Simulation summary

AlGaB2N4 (space group No. 6) was studied in DFT-PBEsol, where its static dielectric constant κ equals 10.3. Within DFT-HSE06, AuAgCs4PAs (space group No. 8) is found to have a theoretical band gap Eg of 1.47 eV. Within r2SCAN+SOC, Sn3TiS6Te2 (space group No. 156) (ε = -4.5% along [11-20], all other strain components zero) is found to have a mean density of states in a window of roughly ±0.4 eV centred on EF of 0.272 states/eV per atom. Within DFT-HSE06, Zn3CdSe4 (space group No. 215) is found to have a volume per atom of 24.5 A^3/atom. GePtO4 (space group Cmmm) was studied in MACE-MPA-0 (machine-learned potential), where its frequency of the lowest Γ-point optical mode (negative values denote imaginary frequencies) equals 74.64 cm⁻¹. Within DFT-r2SCAN, InAl3Zn2O8 (space group No. 166) is found to have a theoretical band gap Eg of 3.48 eV. Within WC, SnCdPb2Se4 (space group No. 160) (ε_[0001] = +1.6%, uniaxial) is found to have a theoretical band gap Eg of 0.32 eV. stannite HgCu2GeS4 (space group No. 121) (-1% (110) biaxial strain) was studied in DFT-PBEsol (remark: without LO-TO splitting), where its maximum zone-center phonon frequency (no LO-TO splitting) equals 374 cm⁻¹. AgYCaSrSe4 (space group No. 10) (+1.6% (001) biaxial strain) was studied in DFT-r2SCAN (remark: without LO-TO splitting), where its maximum zone-center phonon frequency (no LO-TO splitting) equals 221 cm⁻¹. PtNi5Sn2 (space group I4/mmm) was studied in DFT-r2SCAN, where its unit cell dimension a equals 5.365 Å, its c equals 7.383 Å, its theoretical density equals 11.34 g/cm^3 and its mean nearest-neighbour distance equals 2.647 Å. Within DFT-HSE06, ZnPtZr (space group No. 63) is found to have a volume per atom of 17.4 A^3/atom. Sn3CaTe4 (space group No. 221) was studied in DFT-HSE06 (remark: doubtful: it includes the strain energy of another functional's geometry), where its ΔH_mix relative to SnTe (Fm-3m) and CaTe (Fm-3m) equals -21.05 meV/atom.